| Compound | Case | Method | Remark | Magnetic moment of the Co solute [μ_B] |
|---|---|---|---|---|
| Co at the (10-11)[1-210] symmetric tilt grain boundary in hcp Ru | substituting for Ru, 7.6 solute atoms per nm² | PBEsol | the functionals differ on the solute's moment | 0.00 |